SrLaNiO₄ in I4mm, Co_Ni, 1 in 5; HSE06 (remark: doubtful: the average over energy may be far from the value at the Fermi level itself, and can even change the other way); density of states within about 0.4 eV of the Fermi level: 0.035 states/eV per atom; spin polarisation near the Fermi level: 99.86 %
PdNi4AlP in P4/mmm, Ga substituting for Al, 1 in 4; PBEsol; density of states within about 0.4 eV of the Fermi level: 0.303 states/eV per atom
Ta₅WMo₆ in Immm; vdW-DF-cx; density of states within about 0.4 eV of the Fermi level: 0.615 states/eV per atom
Zr₆BiSb in Pm3̄, neutral V_Sb, 32-atom cell; HSE06; density of states within about 0.4 eV of the Fermi level: 1.026 states/eV per atom